DFT results

crystal	symmetry	case	method	remark	result	experiment
Rh7 W1	Fm-3m	neutral B at an interstitial site (B_i), supercell of 32 atoms	DFT-r2SCAN	-	density of states within about 0.4 eV of the Fermi level 1.023 states/eV per atom	-
In2Ga3AlP4Sb2	Cm	-	PET-MAD-S 1.6 (machine-learned potential)	-	shear modulus (Hill average) 34.47 GPa; Young's modulus (Hill average) 87.14 GPa; highest zone-centre vibration of the computed cell 420.8 cm⁻¹; energy of mixing from In5AlP4Sb2 and Ga5AlP4Sb2 in the Cm structure 12.22 meV/atom; Poisson's ratio (Hill average) 0.264; Vickers hardness (empirical estimate) 5.205 GPa	-
RbBeCl3	C2/m	neutral Cl interstitial, 30-atom cell	r²SCAN+D3(BJ)	-	net spin moment of the cell 1 μB; largest spin moment on one atom 0.368 μB	-
Cu1 Sb3 Sn2	Cc	Pb on the Sn site (PbSn) (site 2 of 2), 1/12 substitution	r²SCAN+SOC	-	density of states within about 0.4 eV of the Fermi level 0.142 states/eV per atom	-
In7 Ni1 Se8	Cm	two widely spaced dopants	optPBE-vdW	doubtful: the moment doesn't fit the electron count, so bands are partly filled on this k-mesh	net spin moment of the cell 2.113 μB; largest spin moment on one atom 0.627 μB	-
Cu3 Ru1 Y4	P4/mmm	(110)-oriented surface, 7.2 Å slab	DFT (LDA)	-	work function 3.02 eV	-
O2 Sc1 Sn1	R-3m	(11-20)-oriented surface, 6.4 Å slab	MS1	-	ionization energy 3.69 eV	-
C2 Cr1 Ta1	P4/mmm	(110)-oriented surface, 10.8 Å slab	DFT-HSE06	doubtful	work function 4.27 eV	-
Ge2 Ni2 Pd1 W1	P4mm	neutral B at an interstitial site (B_i), supercell of 24 atoms	DFT-HSE06	-	density of states within about 0.4 eV of the Fermi level 0.386 states/eV per atom	-
Ba1 K2 Mn1 O8 V2	P-3m1	-	mBEEF	-	calculated widest gap near the Fermi level 2.310 eV; calculated gap between filled and empty levels 2.310 eV	-
Cu1 S3 Sc1 Sn1	P2_1/m	Hg on the Cu site (HgCu), 1/6 substitution	TM	doubtful: it includes the strain energy of another functional's geometry	substitution energy 1.88 eV	-
ordered Cd0.2Hg0.8Se0.3S0.5Te0.2	C2	-	DFT (LDA)	doubtful: it includes the strain energy of another functional's geometry	formation energy -0.25 eV/atom	-
Al2 N4 Sc1 Y1	P2/m	neutral vacancy on the Y sublattice (VY), supercell of 32 atoms	DFT-PBEsol	doubtful: the moment doesn't fit the electron count, so bands are partly filled on this k-mesh	net spin moment of the cell 2.294 μB; largest spin moment on one atom 0.201 μB	-
Co6 Ir1 Ni5	Immm	(001)-oriented surface, 10.4 Å slab	DFT-r2SCAN	-	density of states within about 0.2 eV of the Fermi level 0.903 states/eV per atom; spin polarisation near the Fermi level -64.86 %; largest spin moment on one atom 2.143 μB	-
PtCu3	Pm-3m	Mg substituting for Pt, 1 in 8	DFT-PBEsol	-	density of states within about 0.4 eV of the Fermi level 0.363 states/eV per atom	-
Mg4Cd3Hg3S2Se8	Pm	-	M06-SX	-	median energy of the optical transitions 6.200 eV	-
Sb4S3Te3	P1	Ge substituting for Sb (next to 2 S), 1 in 12	DFT-PBEsol	-	calculated widest gap near the Fermi level 0.545 eV; calculated gap between filled and empty levels 0.000 eV	-
Pt1 S1 Te1	P2_1/m	(010)-oriented surface, 13.6 Å slab	DFT-PBEsol	-	calculated band gap 0.00 eV	-
Cd1 Pb3 Te4	Cmmm	-	TASK	doubtful: the gap is so narrow that the bands may be inverted	hole mass (harmonic mean over directions) 0.106 m_e	-
rock salt cerium monoxide	-	-	MACE-MPA-0 (machine-learned potential)	-	volume 15.5 Å³/atom	-
Co1 Ni3	I4/mmm	-	DFT-r2SCAN	-	net magnetic moment 1.03 μB/atom	Co0.25Ni0.75 (alloy, fcc, Fm-3m): saturation moment per atom = 0.876 μB (298 K)
Fe3 Ga2 Re3	Pmmm	-	DFT-r2SCAN	-	net magnetic moment 1.01 μB/atom	-
cubic potassium hexafluorogermanate	-	-	DFT-HSE06	-	calculated band gap 8.73 eV	-
TiP-type zirconium monophosphide	-	Hf on the Zr site (HfZr), 1/16 substitution	DFT-PBEsol	-	substitution energy 0.20 eV	-
Co1 Nb1 P1	P-62m	(10-10)-oriented surface, 10.4 Å slab	DFT-PBEsol	-	calculated band gap 0.00 eV	-
SrCuMnGe2	I-4m2	-	PET-OMat-S (machine-learned potential)	-	bulk modulus 64 GPa	-
Bi1 Pt2 Sn1	P-6m2	(11-20)-oriented surface, 4.2 Å slab	HSE12s	-	calculated band gap 0.00 eV	-
Ga1 La1 Ni2	-	(10-10) surface slab, film thickness ~11 Å, plane indexed on the ordered lattice	DFT-PBEsol	-	work function 3.52 eV	-
Co1 Ga1 Hf1 Ni1	F-43m	-	PET-OMat-S (machine-learned potential)	-	lowest optical phonon at the zone centre (negative if imaginary) 146.2 cm⁻¹	-
Ge1 Ni1 Zr1	P4/nmm	Bi on the Ge site (BiGe), 1/8 substitution	DFT-HSE06	-	density of states within about 0.4 eV of the Fermi level 0.329 states/eV per atom	-
ordered Mg0.4Cd0.2Zn0.4Se	Imm2	(100)-oriented surface, 6.2 Å slab	DFT-PBEsol	-	calculated band gap 2.07 eV	-
Pt1 S1 Se3 Ta1	P3m1	neutral H at an interstitial site (H_i), supercell of 24 atoms	rVV10	-	density of states within about 0.4 eV of the Fermi level 0.381 states/eV per atom	-